Computed values

| crystal | space group | case | functional | remark | result |
|---|---|---|---|---|---|
| β-Ga2O3 | C2/m | C incorporated on the O sublattice (C_O), O(3-fold) site, two fourfold-coordinated Ga neighbours, -1 charge state, 1 unpaired spin(s), no phonon scattering by free carriers, orientation-averaged | r2SCAN + T-matrix and Boltzmann transport | this method missed its lab check on dopants that give free carriers; the defect's scattering is probably a little low; leaves out scattering by the defect's spin or reorientation | lattice thermal conductivity at 300 K for a defect concentration of 1 × 10¹⁷ cm⁻³ 18.7 W/m·K; phononic thermal conductivity at 300 K with 1 × 10¹⁸ defects per cubic centimeter 18.7 W/m·K; phonon thermal conductivity at 300 K and a defect density of 1 × 10¹⁹ cm⁻³ 18.6 W/m·K; lattice thermal conductivity (LTC) with 1 × 10^20 defects/cm^3 at T = 300 K 17.7 W/m·K; lattice thermal conductivity at 300 K for a defect concentration of 1 × 10²¹ cm⁻³ 13.3 W/m·K |
| α-Al2O3 | R-3c | Pt on Al's site, charge -3, Pt relaxed off the site, no free-carrier scattering, 1e20 defects/cm³, averaged over directions | HSE06 (partly with r2SCAN force constants) + T-matrix and Boltzmann transport | the same calculation in r2SCAN missed its lab check on dopants that give free carriers; the defect's scattering is probably a little low; may not be converged in the phonon mesh | phonon thermal conductivity at 300 K with defect-induced force-constant changes but no mass difference 23.3 W/m·K |
| diamond (C) | - | substitutional Mo dopant (Mo_C), charge state +2, off-center Mo, free-carrier scattering neglected, defect concentration 1×10²⁰ cm⁻³ | PBEsol (partly with r2SCAN force constants) + T-matrix and Boltzmann transport | the same calculation in r2SCAN missed its lab check on dopants that give free carriers; from a small supercell, whose images affect the defect strongly | phonon thermal conductivity at 300 K with mean free paths limited to 20 nm by boundary scattering 57.2 W/m·K; phonon thermal conductivity at 300 K with mean free paths limited to 100 nm by boundary scattering 131 W/m·K; phonon thermal conductivity at 300 K with mean free paths limited to 1000 nm by boundary scattering 215 W/m·K |
| cubic GaP | - | Ru incorporated on the Ga sublattice (Ru_Ga), [defect] = 1×10²⁰ cm⁻³, q = +1, ignoring scattering from mobile carriers | HSE06 (partly with r2SCAN force constants) + T-matrix and Boltzmann transport | the same calculation in r2SCAN missed its lab check on dopants that give free carriers; the defect's scattering is probably a little low; from a small supercell, whose images affect the defect strongly | phonon thermal conductivity at 300 K with mean free paths limited to 20 nm by boundary scattering 7.37 W/m·K; phonon thermal conductivity at 300 K with mean free paths limited to 100 nm by boundary scattering 18.8 W/m·K; phonon thermal conductivity at 300 K with mean free paths limited to 1000 nm by boundary scattering 47.0 W/m·K |
| wurtzite InN | P6_3mc | C incorporated on the In sublattice (C_In), off-site C, q = +1, direction-averaged, carrier scattering not included | PBEsol (partly with r2SCAN force constants) + T-matrix and Boltzmann transport | the same calculation in r2SCAN missed its lab check on dopants that give free carriers; the defect's scattering is probably a little low; rough, as it's largely extrapolated to long waves; from a small supercell, whose images affect the defect strongly; the host's gap nearly or wholly closes in this functional | lattice thermal conductivity at 300 K for a defect concentration of 1 × 10²¹ cm⁻³ 7.14 W/m·K |
| β-Si3N4 | P63/m | B on Si's site, neutral, 1 unpaired electron, averaged over directions | HSE06 (partly with r2SCAN force constants) + T-matrix and Boltzmann transport | the same calculation in r2SCAN missed its lab check; leaves out scattering by the defect's spin or reorientation; this method makes the pure crystal's conductivity far too high | lattice thermal conductivity at 300 K for a defect concentration of 1 × 10¹⁷ cm⁻³ 204 W/m·K; phononic thermal conductivity at 300 K with 1 × 10¹⁸ defects per cubic centimeter 203 W/m·K; phonon thermal conductivity at 300 K and a defect density of 1 × 10¹⁹ cm⁻³ 194 W/m·K; lattice thermal conductivity (LTC) with 1 × 10^20 defects/cm^3 at T = 300 K 149 W/m·K; lattice thermal conductivity at 300 K for a defect concentration of 1 × 10²¹ cm⁻³ 76.9 W/m·K |
| zinc-blende ZnSe | - | As incorporated on the Se sublattice (As_Se), [defect] = 1×10²⁰ cm⁻³, q = -1, ignoring scattering from mobile carriers | r2SCAN + T-matrix and Boltzmann transport | this method missed its lab check on dopants that give free carriers; the defect's scattering is probably a little low; the change in the bonds probably reaches beyond the atoms calculated | phonon thermal conductivity at 300 K with mean free paths limited to 20 nm by boundary scattering 3.99 W/m·K; phonon thermal conductivity at 300 K with mean free paths limited to 100 nm by boundary scattering 8.00 W/m·K; phonon thermal conductivity at 300 K with mean free paths limited to 1000 nm by boundary scattering 13.5 W/m·K |
| zinc-blende Ge0.5Si0.5 | - | N interstitial (N_i), ordered model, q = +1, without phonon-carrier scattering | PBEsol (partly with r2SCAN force constants) + T-matrix and Boltzmann transport | the same calculation in r2SCAN missed its lab check on dopants that give free carriers; rough, as its electronic state depends on the k-points; the real, disordered material conducts heat much less well; rough, as an atom is too loosely held to be harmonic; the force constants are rough | lattice thermal conductivity at 300 K for a defect concentration of 1 × 10¹⁷ cm⁻³ 108 W/m·K; phononic thermal conductivity at 300 K with 1 × 10¹⁸ defects per cubic centimeter 102 W/m·K; phonon thermal conductivity at 300 K and a defect density of 1 × 10¹⁹ cm⁻³ 77.9 W/m·K; lattice thermal conductivity (LTC) with 1 × 10^20 defects/cm^3 at T = 300 K 35.2 W/m·K; lattice thermal conductivity at 300 K for a defect concentration of 1 × 10²¹ cm⁻³ 11.9 W/m·K |